First-principles data

* Mo3NbTi2 [C2], chromium dopant on a molybdenum site (CrMo) (next to 6 Mo, 4 Nb and 4 Ti), 1 in 12: r2SCAN+rVV10 substitutional energy 0.75 eV
* MoWAs2Br2 [P3m1], neutral molybdenum antisite on the tungsten site (MoW), 24-atom cell, from the pure elements: r2SCAN+D3(BJ) energy of formation -0.63 eV